First-principles data

formula & symmetry & system & theory & remark & result \\
\hline
Zr5NbC5 & C2/m & dilute F solute & r2SCAN & - & E$_{sol}$(F_C) -4.67 eV; C-site substitutional solution enthalpy of F at solute saturation 0.27 eV; volume change per F atom substituting for C 3.9 Å3 \\
monoclinic Al$_{2}$Y$_{4}$O$_{9}$ & P2$_{1}$/c, monoclinic & - & HSE06 & - & theoretical smallest direct band-gap energy E$_{g}$,dir 6.08 eV; theoretical electronic band gap E$_{g}$ with SOC included 6.03 eV \\
rhombohedral VCrO$_{3}$ & R3c, rhombohedral & - & r2SCAN+U & - & shear modulus 106 GPa; Young's modulus (Y) 275 GPa \\
monoclinic V$_{6}$SiC$_{3}$ & P2$_{1}$/m, monoclinic & (10$\bar{3}$) slab & r2SCAN & - & surface formation energy 2.4 J/m^2 \\
triclinic Sb$_{7}$PF$_{40}$ & P$\bar{1}$, triclinic & - & rev-vdW-DF2 & - & E$_{f}$ -2.3 eV atom⁻¹ \\
olivine ZnEr$_{2}$S$_{4}$ & - & Cu atom occupying a Zn lattice site & r2SCAN, against HSE06's band edges & 4f levels left out & position of the defect's donor level below E$_{CBM}$ 3.00 eV; acceptor transition level relative to the valence band maximum 0.93 eV; depth of the deepest CTL from the closest band edge 0.93 eV \\
monoclinic WLuO$_{4}$ & P2/c, monoclinic & - & r2SCAN+U & - & maximum local magnetic moment 0.40 μB; magnetization 0.00 T; energy gain of the FM state over the most stable alternative spin configuration -2 meV per magnetic atom \\
trigonal SnLiRbF$_{6}$ & P$\bar{3}$1c, trigonal & - & r2SCAN+rVV10 & - & E$_{f}$ -3.0 eV atom⁻¹ \\
rhombohedral AgAsO$_{3}$ & R$\bar{3}$, rhombohedral & - & DD-r2SCANH with spin-orbit coupling & - & theoretical band-gap energy 3.0 eV \\
cubic Ta$_{63}$SbN$_{64}$ & Fm$\bar{3}$m, cubic & - & r2SCAN & - & mean atomic volume 11 A^3/atom \\
orthorhombic CuGePSe & Pca2$_{1}$, orthorhombic & (010) slab & r2SCAN & - & surface formation energy 0.3 J/m^2 \\
orthorhombic Cr$_{3}$Ta$_{2}$Si & Cmcm, orthorhombic & (100) slab, NM calculation & r2SCAN & - & vacuum work function 4.1 eV \\